{"compound": "amorphous mixed oxide of indium, gallium and zinc in the atomic proportions 1:2:1", "system": "O atom (bonded to 2 Ga and 1 Zn; 1.76 Å from the defect) at interstitial H (charge +1; as a hydroxyl; nearest metals Ga at 2.4 Å, Ga at 2.8 Å, Ga at 2.8 Å, Zn at 2.8 Å and Ga at 2.9 Å)", "method": "HSE06 on r2SCAN geometries", "remark": "such values missed their lab check; a learned potential made the glass; includes a lasting rearrangement of the glass; the sign means little, as η is near 1", "quadrupole coupling C_Q of ¹⁷O [MHz]": -3.81}
{"compound": "amorphous ternary oxide containing gallium and zinc in a mole ratio of 1 to 5", "system": "O atom (bonded to 1 Ga and 2 Zn at 1.83 to 1.98 Å) (the lower in coupling of 2 such), defect-free, melt-quenched sample 5", "method": "HSE06 on r2SCAN geometries", "remark": "such values missed their lab check; a learned potential made the glass", "quadrupole coupling C_Q of ¹⁷O [MHz]": -5.11}
{"compound": "Ga2O3 in the amorphous state", "system": "O atom (bonded to 3 Ga; 3.63 Å from the defect) at an O vacancy with one H 2.3 Å away (charge -1; as H on metal; the missing O was bonded to 3 Ga; the metals nearest to the vacant site are Ga at 1.0 Å, Ga at 1.7 Å, Ga at 3.0 Å, Ga at 3.5 Å and Ga at 3.6 Å)", "method": "HSE06 on r2SCAN geometries", "remark": "such values missed their lab check; a learned potential made the glass; metals trap two of the electrons; includes a lasting rearrangement of the glass", "quadrupole coupling C_Q of ¹⁷O [MHz]": 6.25}
{"compound": "amorphous mixed oxide of indium, gallium and zinc in the atomic proportions 5:1:3", "system": "O atom (bonded to 1 In and 2 Ga; 3.46 Å from the defect) at interstitial H (charge -1; as H on metal; nearest metals Zn at 1.7 Å, In at 1.9 Å, In at 2.7 Å, In at 3.3 Å and Ga at 3.3 Å)", "method": "LAK on r2SCAN geometries", "remark": "such values missed their lab check; a learned potential made the glass; usually not the lowest form at this charge", "quadrupole coupling C_Q of ¹⁷O [MHz]": 5.07}
{"compound": "amorphous ternary oxide containing indium and zinc in a mole ratio of 5 to 1", "system": "O atom (bonded to 3 In; 3.16 Å from the defect) at interstitial H (charge +1; as a hydroxyl; nearest metals In at 2.6 Å, In at 2.8 Å, In at 2.9 Å, In at 2.9 Å and In at 3.1 Å)", "method": "HSE06 on r2SCAN geometries", "remark": "such values missed their lab check; a learned potential made the glass", "quadrupole coupling C_Q of ¹⁷O [MHz]": 5.66}
{"compound": "amorphous ternary oxide containing gallium and zinc in a mole ratio of 1 to 2", "system": "O atom (bonded to 1 Ga and 3 Zn at 1.84 to 2.28 Å), defect-free, melt-quenched sample 3", "method": "r2SCAN", "remark": "such values missed their lab check; a learned potential made the glass", "quadrupole coupling C_Q of ¹⁷O [MHz]": 2.43, "field-gradient asymmetry η": 0.49}
{"compound": "amorphous ternary oxide containing gallium and zinc in a mole ratio of 1 to 1", "system": "O atom (bonded to 2 Ga and 1 Zn; 3.41 Å from the defect) at an O vacancy holding two H (charge 0; as two H on metals; the missing O was bonded to 2 Ga and 1 Zn; nearest metals Ga at 1.8 Å, Zn at 2.0 Å, Zn at 3.0 Å, Zn at 3.1 Å and Ga at 3.2 Å)", "method": "r2SCAN", "remark": "such values missed their lab check; a learned potential made the glass; includes a lasting rearrangement of the glass", "quadrupole coupling C_Q of ¹⁷O [MHz]": 3.99, "field-gradient asymmetry η": 0.79}
{"compound": "amorphous ternary oxide containing indium and zinc in a mole ratio of 2 to 1", "system": "O atom (bonded to 3 In and 1 Zn; to 4 In and 1 Zn without the defect; 2.65 Å from the defect) at interstitial H (charge -1; as a hydroxyl; nearest metals Zn at 2.3 Å, In at 2.5 Å, In at 2.7 Å, In at 2.8 Å and In at 2.9 Å)", "method": "r2SCAN", "remark": "such values missed their lab check; a learned potential made the glass; it may ionize in a larger cell; metals trap two of the electrons, and in HSE06 such forms are almost never as stable as charge +1", "quadrupole coupling C_Q of ¹⁷O [MHz]": -2.10, "field-gradient asymmetry η": 0.63}